Computed values

| Formula | Space group | System | Theory | Remark | Result |
|---|---|---|---|---|---|
| amorphous In-Zn oxide (In:Zn = 1:1) | - | O atom (bonded to 3 In and 1 Zn; 2.72 Å from the defect) at interstitial H (charge -1; as H on metal; nearest metals Zn at 1.7 Å, Zn at 1.8 Å, In at 2.2 Å, Zn at 3.3 Å and Zn at 3.3 Å) | r2SCAN | not checked against measurements; a learned potential made the glass; usually not the lowest form at this charge; includes a lasting rearrangement of the glass; without the cell's charged background, about 0.2 eV higher per unit of positive charge; with the core hole its sign may differ | initial-state O 1s core-level shift (CLS) from the mean O binding energy in the defect-free film -0.56 eV; initial-state oxygen 1s core-electron binding energy minus that of the same atom without the defect -0.07 eV |
| α-Al2O3 | - | Re_Al defect | HSE06 | - | nearest-neighbor Re-O distance (charge state +1) 1.97 Å; Re displacement from the ideal lattice site, charge state +1 0.04 Å; nearest-neighbor Re-O distance (charge state 0) 2.00 Å; Re displacement from the ideal lattice site, charge state 0 0.04 Å; nearest-neighbor Re-O distance (charge state -1) 2.07 Å; Re displacement from the ideal lattice site, charge state -1 0.10 Å |
| GaP | - | Ta_Ga defect | DD-RSH-CAM | - | nearest-neighbor Ta-P distance (charge state +2) 2.39 Å; Ta displacement from the ideal lattice site, charge state +2 0.11 Å; nearest-neighbor Ta-P distance (charge state +1) 2.40 Å; Ta displacement from the ideal lattice site, charge state +1 0.09 Å; nearest-neighbor Ta-P distance (charge state 0) 2.41 Å; Ta displacement from the ideal lattice site, charge state 0 0.04 Å |
| gaseous LaEt3 | - | - | PBE0-D3(BJ) | - | μ 1.23 D; HOMO energy level -5.54 eV; calculated E_LUMO − E_HOMO 4.75 eV; zero-point vibrational energy 487.4 kJ/mol; standard absolute molar entropy, 298 K 466 J/(mol K); harmonic wavenumber of the strongest infrared band 2609 1/cm |
| amorphous SiO2 with 4.1×10¹⁴ OH/cm² | - | tetrakis(dimethylamido)hafnium adsorbed on a full inhibitor layer of HCOOH (bound by HCOOH + OH* → CHO2* + H2O; 4.1 per nm²), less one molecule per cell,, 1.45 nm² cell, gas at 10 Pa | transition-state theory on ωB97M-V//r2SCAN+rVV10 | not checked against measurements; one patch of a glass that a learned potential made; the slab has a lower form; with estimated vibrations | log10 of the equilibrium fractional coverage by the intact molecule at 250 °C, ignoring reactions -7.9 |
| regular Si-O bond near the a-HfO2/a-SiO2 interface | - | 1.3 Å into the amorphous SiO2 from interface 1, total charge 0, reaction: Si-O + a free H atom → Si• + H-O | HSE06 + transition-state theory with a kT/h prefactor | one path at one site in one model; the bonds that change differ from those named; the path may cross electronic states; an end point may not be fully relaxed; more than one step, with one saddle converged; not checked against measurements | log10 of the ZPE-corrected forward rate constant in s⁻¹ at 125 °C -11.3; log10 of the ZPE-corrected forward rate constant in s⁻¹ at 400 °C -1.2 |
| a free-standing (110) film of 10 cation layers cut from rock salt (Fm-3m) MgO | - | 2×2 cell, with 5 HF taken up on each face per 50 Å² cell | r2SCAN on r2SCAN+rVV10 geometries | not checked against measurements; some molecules are loosely bound and turn easily; sensitive to the arrangement of H | unsigned vacuum potential jump ΔV_vac between opposite faces 0.02 eV |
| amorphous Ta2O5 with a surface OH concentration of 4.7 × 10¹⁴ cm⁻² | - | etch step *Ta + *OH + HF(g) → *Ta-F + H2O(g) (HF turning OH into H2O), at a site with one Ta that starts bonded to O at 1.88, O at 1.93, O at 1.98, O at 2.01, O at 2.02 and O at 2.14 Å, 1.27 nm² cell | r2SCAN+rVV10 | not checked against measurements; one patch of a glass that a learned potential made; the surface is metastable, as it has a lower form | adsorption energy E_ads before reaction (negative = exothermic) -0.92 eV; energy of the separated products relative to the separated reactants 0.41 eV; reaction energy ΔE at the most favourable site found (isolated reactants to isolated products) -0.57 eV; reaction energy from separated reactants to adsorbed products -0.91 eV |
| MoO2I2 + SiH3 → MoO2I + SiH3I (abstraction, gas phase) | - | - | collision-limit rate theory on CCSD(T)//ωB97X-D3(BJ) | not checked against measurements; no saddle was found, and the real rate may be far lower | upper limit to log₁₀ k at 100 °C (high-pressure limit, k in cm³ molecule⁻¹ s⁻¹) -9.4; upper limit to log₁₀ k at 200 °C (high-pressure limit, k in cm³ molecule⁻¹ s⁻¹) -9.3; upper limit to log₁₀ k at 300 °C (high-pressure limit, k in cm³ molecule⁻¹ s⁻¹) -9.3; upper limit to log₁₀ k at 400 °C (high-pressure limit, k in cm³ molecule⁻¹ s⁻¹) -9.3 |
| heavily fluorine-doped SnO2 (P42/mnm) with 1.04% oxygen-site substitution (5.7×10²⁰ cm⁻³) | - | periodic array of neutral dopants, at the undoped r2SCAN lattice | r2SCAN | the same calculation in HSE06 missed its lab check | [m_opt(SOC) − m_opt(no SOC)]/m_opt(no SOC) for the rigid-band pristine host with the same number of electrons 0.0 % |
| an isolated pair of neutral He and I atoms | - | lowest electronic state found, positive if the I end is positive | scalar-relativistic r2SCAN | - | dipole moment at R = 0.1 Å 1.33 D; dipole moment at R = 0.125 Å 1.42 D; dipole moment at R = 0.15 Å 1.41 D; dipole moment at R = 0.2 Å 1.69 D; dipole moment at R = 0.25 Å 0.43 D; dipole moment at R = 0.3 Å 0.28 D |
| HfN | Fm-3m | Pt_Hf defect, rich limits set by the pure elements or spontaneous vacancies, ignoring other compounds | RPBE on r2SCAN geometries | not checked against measurements | Pt impurity formation energy in the Hf-rich limit, referenced to bulk Pt 4.00 eV; Pt impurity formation energy in the N-rich limit, referenced to bulk Pt 3.23 eV |